Computed values

We ran r2SCAN + SOC on Hf₃Al₃C₅ (space group P6₃/mmc) (r2SCAN-relaxed structure) and found that its product ρλ of resistivity and mean free path (constant mean free path, along a) is 22.2 ×10⁻¹⁶ Ω m², its product ρλ of resistivity and mean free path (constant mean free path, along c) is 1670 ×10⁻¹⁶ Ω m² and its product ρλ of resistivity and mean free path (constant mean free path, from the conductivity's mean over directions) is 33.0 ×10⁻¹⁶ Ω m².
When the gas-phase reaction Si(CH3)3(NHSi(CH3)3) + Si(NH2)(OSiH3)3 → Si(CH3)3(NHSi(OSiH3)3) + Si(CH3)3(NH2) (second reactant: a molecular model of an amino group on oxide; surface modeled: silicon oxynitride) is calculated with transition-state theory with Eckart tunneling on PBE0-D3(BJ)//ωB97X-D3(BJ) (remark: not checked against measurements), the log10 of the rate constant in cm³ molecule⁻¹ s⁻¹ (100 °C, high-pressure limit) is -36.3, the log10 of the rate constant in cm³ molecule⁻¹ s⁻¹ (200 °C, high-pressure limit) is -32.6, the log10 of the rate constant in cm³ molecule⁻¹ s⁻¹ (300 °C, high-pressure limit) is -30.2 and the log10 of the rate constant in cm³ molecule⁻¹ s⁻¹ (400 °C, high-pressure limit) is -28.5.
When [InCl(OH)(H₂O)₄]⁺ in aqueous solution (octahedrally coordinated, singlet spin state) is calculated with ωB97M-V/SMD//B3LYP-D4 with 12 explicit outer waters, the total intrinsic atomic orbital charge on the outer waters is 0.37 e.
We ran r2SCAN+rVV10 on SiCl₄ on a-Si₃N₄ with 4.3 F and 4.3 NH per nm² (molecular adsorption, coverage 0.86 nm⁻²) (remark: one small patch, and a learned potential made the glass; the surface is metastable, as it has a lower form) and found that its shortest nonbonded distance from adsorbate Cl to surface H is 2.67 Å and its largest change in Si-Cl bond length on adsorption is 0.012 Å.
When a Zn atom (bonded to 4 O; 3.10 Å from the defect) at interstitial H (charge -1; as H on metal; nearest metals Zn at 1.6 Å, Zn at 1.8 Å, Zn at 2.3 Å, Zn at 3.1 Å and In at 3.3 Å) in amorphous In-Zn-O with In:Zn = 1:2 is calculated with r²SCAN (remark: such values missed their lab check; a learned potential made the glass; usually not the lowest form at this charge; includes a lasting rearrangement of the glass), the quadrupole coupling C_Q of ⁶⁷Zn is 29.5 MHz and the field-gradient asymmetry η is 0.74.
When C on Si's site next to Ga on Si's site in α-quartz SiO2 (space group P3221) (charge 0, C1 symmetry, local vibrational mode: the highest of 2, mainly a stretch of O-C) is calculated with HSE06 at r2SCAN's lattice (remark: its lab check passed, but had no case like this), the harmonic wavenumber is 1688 cm-1.
We ran r2SCAN-D4/SMD//B3LYP-D4 with no outer waters on the aqueous conversion of [CrF2(H2O)3] (square pyramidal, quintet) to [CrF2(H2O)2] (square planar, quintet) (balanced by liquid water) (remark: not checked against measurements) and found that its standard Gibbs energy change at 25 °C is -3.0 kJ/mol.
We ran r²SCAN on the 96 O atoms in amorphous oxide with a metal composition of In:Ga:Zn = 1:3:2 (no defects, quench #5) (remark: such values missed their lab check; a learned potential made the glass) and found that its mean size of the quadrupole coupling C_Q of ¹⁷O (over all) is 4.15 MHz, its mean size of the quadrupole coupling C_Q of ¹⁷O (over the 65 bonded to 3 metals) is 4.92 MHz and its mean size of the quadrupole coupling C_Q of ¹⁷O (over the 30 bonded to 4 metals) is 2.45 MHz.
We ran r2SCAN-D4//ωB97X-D3(BJ) on the gas-phase electron-impact dissociative ionization MoF₂(OH) + e⁻ → OH⁺ + MoF₂ + 2e⁻ (remark: not checked against measurements) and found that its thermochemical threshold energy at 0 K is 17.39 eV.
When gaseous ZnMe(SiMe3)⁻ (doublet, anion of: methyl(trimethylsilyl)zinc) is calculated with ωB97X-D3(BJ) (remark: the ion is at best metastable), the zero-point energy is 3.944 eV.
When gaseous NiF(dmamp) (name: (1-dimethylamino-2-methyl-2-propoxo)fluoronickel) is calculated with ωB97M-V//ωB97X-D3(BJ) (remark: spin-contaminated), the change in the cation's energy on relaxing from the neutral's geometry is -0.60 eV.
When an ordered monolayer of the thiol C6H6S (R-SH → RS* + ½ H2, R = phenyl) on unmodified copper (111) (molecules packed at 5.21 per nm², 2 to a cell) is calculated with BEEF-vdW on rev-vdW-DF2 geometries (remark: this kind of calculation missed its lab check; without the metal adatoms that real thiolates bind; such changes were mostly too negative), the change in work function on coating is -1.41 eV.
When a single Pt atom on unsupported graphene with a 5-7-7-5 Stone-Wales defect (at the top of the penetration barrier) is calculated with r2SCAN+rVV10, the distance from the sheet's mid-plane is 0.33 Å, the Bader charge of Pt is 0.57 e, the shortest Pt-C distance is 1.94 Å and the deformation energy of the sheet is 10.84 eV.
We ran ωB97X-D3(BJ) on gaseous SnH2(py)⁺ (doublet, cation of: dihydrido(pyridine)tin) and found that its zero-point energy is 2.853 eV.
We ran CCSD(T)//ωB97X-D3(BJ) on the gas-phase dissociative ionization e⁻ + AsHCl2 → AsCl2⁺ + H + 2 e⁻ (remark: not checked against measurements) and found that its thermochemical threshold energy at 0 K is 11.39 eV.
When the Sc(OH)₂ + OH dissociation channel of the isolated Sc(OH)₃ molecule is calculated with PBE0-D3(BJ)//ωB97X-D3(BJ) (remark: not checked against measurements), the bond dissociation energy at 0 K is 5.26 eV.
When a freestanding nanowire (growth direction [110], diameter 1.29 nm) of NbAs (space group I4₁md) (36 atoms per unit cell, composition Nb₁₈As₁₈, T = 300 K, transport along the wire axis) is calculated with RPBE on rescaled r2SCAN geometries (remark: not checked against measurements; partly reconstructed from the ideal cut; the k-mesh may miscount a channel), the ballistic conductance (Fermi level shifted by -0.2 eV) is 5.70 G₀, the ballistic conductance (Fermi level shifted by -0.1 eV) is 5.83 G₀, the ballistic conductance (Fermi level shifted by +0.1 eV) is 4.11 G₀ and the ballistic conductance (Fermi level shifted by +0.2 eV) is 3.91 G₀.
When the interstitially B-doped Σ9 (114)[11̄0] symmetric tilt GB of bcc W (B at one atom per 0.21 nm² of GB, loading along the GB normal at 0 K, no Poisson relaxation, 34-site bicrystal cell, narrowest dimension 4.5 Å, GB separation 13 Å, strain from clean bicrystal length L_0, σ > 0 in tension) is calculated with r²SCAN, the normal stress (at 18% strain) is 45.1 GPa and the normal stress (at 18.75% strain) is 45.7 GPa.
We ran rev-vdW-DF2 on HCHO on Ru(101̄1) and found that its shortest bond from adsorbate C to surface Ru is 2.14 Å, its shortest bond from adsorbate H to surface Ru is 1.91 Å, its shortest bond from adsorbate O to surface Ru is 2.09 Å, its longest C-H bond length within the adsorbate is 1.19 Å and its C-O bond length within the adsorbate is 1.41 Å.
We ran ωB97M-V without VV10//ωB97X-D3(BJ) on gaseous Al(allyl) (name: (allyl)aluminium) and found that its dipole moment is 0.76 D.
We ran r²SCAN on an O atom (bonded to 4 In; 3.27 Å from the defect) at an O vacancy (charge 0; the missing O was bonded to 3 In; nearest metals In at 1.7 Å, In at 2.0 Å, In at 2.1 Å, In at 3.7 Å and In at 3.7 Å) in amorphous In-Ga oxide (In:Ga = 3:1) (remark: not checked against measurements; a learned potential made the glass; the structure isn't a minimum in HSE06; it may ionize in a larger cell; with the core hole its sign may differ) and found that its initial-state O 1s binding-energy shift (relative to its element's mean in the defect-free film) is 0.14 eV and its initial-state O 1s binding-energy shift (relative to the same atom without the defect) is 0.00 eV.
We ran PBE0-D3(BJ)/SMD//B3LYP-D4 with no outer waters on the aqueous conversion of [Ag(NH3)(H2O)3]⁺ (roughly tetrahedral, singlet) to [Ag(NH3)(H2O)]⁺ (linear, singlet) (atom balance closed with H2O(liq)) (remark: not checked against measurements) and found that its standard Gibbs energy change at 25 °C is -17.3 kJ/mol.
We ran r²SCAN on a Zn atom (bonded to 4 O; 3.77 Å from the defect) at interstitial H (charge -1; as H on metal; nearest metals Ga at 1.6 Å, Zn at 2.0 Å, Ga at 2.6 Å, Zn at 3.1 Å and In at 3.2 Å) in amorphous InGaZnO4 of low density (5.53 g/cm³) (remark: such values missed their lab check; a learned potential made the glass; usually not the lowest form at this charge) and found that its quadrupole coupling C_Q of ⁶⁷Zn is 14.0 MHz and its field-gradient asymmetry η is 0.52.
When the reaction H2O(g) → O(surface) + H2(g) on monolayer MoS₂ with 8.6 O per nm² adsorbed (1.40 nm² surface cell) is calculated with RPBE//r2SCAN+rVV10 (remark: not checked against measurements; a rebuilt layer, which a real surface needn't reach), the mean reaction energy (from zero up to this coverage) is 1.45 eV.